Computed values

crystal	symmetry	case	method	remark	substitution energy E_sub [eV]
Ta2F (tantalum fluoride)	Fmmm	C(F) defect, 1 in 12	r2SCAN+D3(BJ)-ATM	doubtful: it includes the strain energy of another functional's geometry	5.28
SiAl7	P4/mmm	Cd substituting for Si, 1 in 8	PBEsol	-	0.24
HfTaTe4 (hafnium tantalum telluride)	P-3m1	Zr(Hf) defect, 1 in 4	MACE-MPA-0 (machine-learned potential)	doubtful: it includes the strain energy of another functional's geometry	-0.18
TiGeSi	Fdd2	Al substituting for Si, 1 in 12	PBEsol	-	0.34